NaVWCl6 [P-31c] | r2SCAN+U+rVV10 | formation energy: -1.5 eV per atom
cubic ErNi4Hg [F-43m] | DFT (PBE) | formation energy: -0.3 eV per atom
Bi4As4Te3 [R-3m] | r2SCAN+rVV10 | formation energy: -0.1 eV per atom
FeOs2O6 [C2/m] | r2SCAN+U | formation energy: -1.3 eV per atom